DFT results

Compound  Space group  System  Theory  Remark  Result
rutile SnO2  P42/mnm  Ni on Sn's site, neutral  HSE  -  on-site force constant of Ni along the softest direction 23.2 eV/Å²; intermediate principal value of the onsite force-constant tensor Φii of the nickel atom 26.7 eV/Å²; Ni self-force constant along the stiffest principal axis 32.0 eV/Å²
cubic boron arsenide  F-43m  Ni incorporated on the B sublattice, q = -1, 2 unpaired spins  r²SCAN  -  on-site force constant of Ni along the softest direction 13.7 eV/Å²; intermediate principal value of the onsite force-constant tensor Φii of the nickel atom 13.7 eV/Å²; Ni self-force constant along the stiffest principal axis 20.0 eV/Å²
sapphire (alumina)  -  Ni interstitial, q = +2, 2 unpaired spins  GGA-PBEsol  -  on-site force constant of Ni along the softest direction 20.5 eV/Å²; intermediate principal value of the onsite force-constant tensor Φii of the nickel atom 20.5 eV/Å²; Ni self-force constant along the stiffest principal axis 29.3 eV/Å²
rock-salt magnesium oxide  -  Ni incorporated on the Mg sublattice, charge state 0, 2 unpaired spins  HSE  -  diagonal element of the isotropic on-site force-constant matrix of Ni 12.9 eV/Å²
zinc-blende Ge0.5Si0.5  -  Ni incorporated on the Ge sublattice, ordered model, charge q = 0  r²SCAN  rough, as its electronic state depends on the k-points  on-site force constant of Ni along the softest direction 10.1 eV/Å²; intermediate principal value of the onsite force-constant tensor Φii of the nickel atom 10.1 eV/Å²; Ni self-force constant along the stiffest principal axis 16.0 eV/Å²